1. SnNiMn (101̄0) surface (space group P6₃/mmc), 11.2 Å film: LDA mean density of states in a window of roughly ±0.2 eV centred on E_F 0.751 states/eV per atom, spin polarization ratio near the Fermi energy -34.18 %, maximum atom-resolved spin moment 3.962 μB
2. B₂NP (110) surface (space group Pmc2₁), 10.0 Å film: HSE12 electron affinity (EA) 3.70 eV
3. Ir₅Mo₄Mg (110) surface (space group P4/mmm), 7.8 Å film: HSE06 (remark: doubtful: it includes the strain energy of another functional's geometry) surface energy γ 3.15 J m-2
4. ZnHgCd₄S₆ (space group P3m1), neutral vacant cadmium site (site 4 of 4), 36-atom cell, from the pure elements: PBEsol+D3 (remark: doubtful: it includes the strain energy of another functional's geometry) formation energy E_f 4.30 eV
5. Pd₅YCaSi₂ (space group P4/mmm), neutral vacant silicon site, 36-atom cell: r2SCAN average outward displacement of the defect's nearest neighbors -0.069 Å, displacement d_max of the most displaced host atom 0.224 Å
6. YNi3Si2 (space group P63/mmc), neutral Si vacancy, 36-atom cell: PBEsol mean density of states in a window of roughly ±0.4 eV centred on E_F 0.629 states/eV per atom
7. Ag₂NiCo₅ (space group Cm), gold atom occupying a silver lattice site (next to 2 Ag and 11 Co), 1 in 6: AM05 mean density of states in a window of roughly ±0.4 eV centred on E_F 1.076 states/eV per atom, spin polarization ratio near the Fermi energy -66.20 %, net spin magnetization integrated over the cell 26.39 μB, maximum atom-resolved spin moment 1.634 μB
8. Na₂CS₃ (space group C2/c), neutral sulfur-on-carbon antisite, 36-atom cell, from the pure elements: HSE06 (remark: doubtful: it includes the strain energy of another functional's geometry) formation energy E_f -0.13 eV